First-principles data

| crystal | symmetry | functional | remark | formation energy [eV/atom] | measured |
|---|---|---|---|---|---|
| Gd2Au2Cd | P4/mbm | PBE+U | - | -0.72 | - |
| CsKH6SnO6 | R3 | DFT (PBE) | - | -1.30 | - |
| monoclinic ordered IrGe0.25Si0.75 | Pm | revPBE | - | -0.56 | - |
| hexagonal NbSe4W | P-6m2 | rVV10 | - | -0.62 | - |
| SrPbTi2O6 | Pmm2 | DFT (PBEsol) | - | -2.80 | - |
| WMo2VS8 | Imm2 | PBE+rVV10L | doubtful: it includes the strain energy of another functional's geometry | -0.94 | - |
| tetragonal O5RuW | I4mm | DFT (PBEsol) | - | -1.38 | - |
| monoclinic N3Sc2Y | C2/m | DFT (PBE) | doubtful: it includes the strain energy of another functional's geometry | -1.85 | - |
| tetragonal BiGeInTe4 | I-4m2 | DFT-LDA | doubtful: it includes the strain energy of another functional's geometry | -0.03 | - |
| Ti2CuZnSi4 | P-4m2 | DFT (PBE) | doubtful: it includes the strain energy of another functional's geometry | -0.41 | - |
| CoAlCu2 | P4mm | vdW-DF-C09 | doubtful: it includes the strain energy of another functional's geometry | -0.13 | - |
| tetragonal I2N2Sr2Ti | I4/mmm | DFT (PBEsol) | - | -1.48 | - |
| orthorhombic PbPd3S4 | Pmmm | DFT-LDA | - | -0.37 | - |
| orthorhombic C4Ti2VZr | Pmmm | PET-MAD-S 1.6 (machine-learned potential) | - | -0.88 | - |
| rhombohedral Cd3Mg2SeTe4 | R3m | vdW-DF-cx | - | -0.55 | - |
| monoclinic Si11Sn | C2 | r2SCAN+rVV10 | - | 0.04 | - |
| trigonal Cd3SSe5Zn3 | P3m1 | PET-OMAD-S (machine-learned potential) | - | -0.61 | - |
| monoclinic Cu7O4Tl | C2/m | r2SCAN meta-GGA | - | -0.50 | - |
| Be2Os | P63/mmc | PET-OMat-S (machine-learned potential) | - | -0.29 | - |
| trigonal CTiW | P3m1 | SevenNet-l3i5 (machine-learned potential) | - | -0.50 | - |
| trigonal CGeSi2 | P3m1 | vdW-DF | - | 0.25 | - |
| RbBiF6 | R-3 | DFT-LDA | - | -2.24 | - |
| orthorhombic magnesium silicon phosphide (MgSiP2) | Pna2_1 | PBE+D3 | doubtful: it includes the strain energy of another functional's geometry | -0.49 | - |
| rhombohedral AgLiNbO6Sb | R3 | r2SCAN meta-GGA | - | -1.92 | - |
| orthorhombic I3N3Pb2Zr2 | Pmm2 | DFT (PBE) | - | -0.34 | - |
| zinc-blende gallium arsenide | - | r2SCAN meta-GGA | - | -0.46 | formation enthalpy = -71 kJ/mol (298 K) |
| Cu2Co2AsSb | P4mm | DFT (PBE) | - | -0.04 | - |
| orthorhombic Ag2AlCu2 | Immm | DFT (PBEsol) | doubtful: it includes the strain energy of another functional's geometry | -0.01 | - |
| tetragonal Ba3Bi3Ca2 | P-4m2 | DFT (PBEsol) | doubtful: it includes the strain energy of another functional's geometry | -0.64 | - |
| tetragonal Co3FeMnNi3 | P4mm | DFT (PBEsol) | doubtful: it includes the strain energy of another functional's geometry | 0.00 | - |
| trigonal AgAl2LiSi2 | P-3m1 | DFT (PBEsol) | doubtful: it includes the strain energy of another functional's geometry | 0.09 | - |
| BiAs3Se2Te4 | Imm2 | revPBE | - | 0.07 | - |